Simulation summary

Within r²SCAN, the (101) surface of Mg6Ni in P-1 (no spin) is found to have a work function of 3.85 eV.

the Ce1 O1 Si1 (101̄7) surface in R3̄m was studied in r²SCAN, where its work function equals 3.04 eV.